When Cs3LiMg2Br8 (P-3m1) is calculated with r2SCAN+rVV10 shifted to the HSE06 gap, the photon energy hν at the 1 per micron onset of direct absorption is 5.62 eV, the computed onset–gap separation (E_onset − E_gap) is 0.10 eV, the photon energy hν at the 10 per micron onset of direct absorption is 6.53 eV, the 589 nm absorption coefficient due to k-conserving transitions is 0.00 per μm and the ideal solar cell efficiency for a 0.5 μm thick absorber with direct absorption only is 0.0 %.